| Crystal | Case | Theory | Remark | Activation energy of the forward reaction [eV] | ΔE_rxn [eV] |
|---|---|---|---|---|---|
| regular near-interface Si–Si bond in SiO2/Si(001) model 2 | 1.9 Å into the Si from interface 1, total charge 0, reaction: Si-Si + HF → Si-F + H-Si | HISS | one path at one site in one model; an end point may not be fully relaxed; the path dips below its start; the reactants have a lower arrangement; not checked against measurements | 1.75 | -1.00 |